First-principles data

The reaction HfCl4 → HfCl3* + Cl* at a full inhibitor layer of ethanol (bound by EtOH + OH* → C2H5O* + H2O; 5.6 per nm²), less one molecule per cell, on Cu2O(100) with bridging OH at an areal density of 5.6/nm², standing in for copper's native oxide (1.43 nm² supercell, gas pressure 10 Pa) was studied in transition-state theory on r²SCAN+rVV10 (remark: not checked against measurements; a higher saddle may lie on the way; a product has no bond to the surface, and might desorb; with estimated vibrations), where its log10 of the rate constant of the reverse reaction in s⁻¹ at 250 °C equals 5.0.
Within LC-ωPBE-D3(BJ)/SMD//B3LYP-D4, the aqueous cleavage of the Si-Ge bond of SiH2(OH)-Ge(GeH3)3 (a cluster model of SiGe) by HF (3 further explicit waters, etchant at 1 mol/L, associative path) (remark: this method missed its lab check; in ωB97M-V/SMD it lies below a neighboring minimum, so is no barrier from that side) is found to have a Gibbs free energy of TS2 (Si–Ge bond cleavage) relative to the separated reactants at 25 °C of 72.2 kJ/mol.
Within ωB97M-V//ωB97X-D3(BJ), dissociative ionization of gaseous CoH(CO)3 to CoH(CO)2⁺ + CO + 2e⁻ by electron impact (remark: not checked against measurements; unsure, as CCSD(T) disagrees) is found to have a reaction threshold energy from thermochemistry at 0 K of 8.54 eV.
Within RPBE//rev-vdW-DF2, the reaction SiClI2* → SiI2* + Cl* on Ni/Si-terminated NiSi(111) (remark: not checked against measurements; the surface itself rearranges; a bond is so stretched that an adsorbate may be little more than its pieces) is found to have a reaction energy for separately adsorbed reactants and products of -0.72 eV.